First-principles data

ThNiPb [F-43m], (110) surface, 11.6 Å film by r2SCAN+rVV10 → surface energy 1.6 J/m2
Ti3Co2Pd2As4 [Pm], Au substituting for Pd (10-fold site), 1 in 6 by r2SCAN+SOC → density of electronic states g(E) within roughly 0.4 eV on either side of the Fermi level 0.605 states/eV per atom